First-principles data

Formula, Space group, System, expt., Functional, Remark, Ionization potential (IP) [eV]
ordered Mo0.5W0.5Se1.5Te0.5, -, two-dimensional (2D) nanosheet, -, DFT-PBEsol, doubtful, 4.91
ordered Si0.5Sn0.5 (0001), No. 166, 20.6 Å thick hydrogen-passivated film, -, DFT (LDA), -, 4.62
ordered Mg0.5Zn0.5O (10-10), No. 166, 4.3 Å thick film, -, PBE0@PBE, -, 5.92
2H-ZnS (11-20), -, 7.6 Å thick film, ZnS (phase not stated): ionisation energy 7.5 eV, PBE+D3(BJ), -, 6.22
GeSSe, No. 156, "two-dimensional (2D) nanosheet, 1L", -, PBEsol0, doubtful, 6.81
ordered Sb2S1.5Te1.5, No. 8, "two-dimensional (2D) nanosheet, 1L", -, vdW-DF-C09, doubtful, 4.98
BaAgAs (11-20), No. 194, 4.6 Å thick film, -, DFT-r2SCAN, -, 3.45
hexagonal La2O3, P-3m1, "(0001) surface, 6.2 Å film", -, DFT-PBE, -, 5.61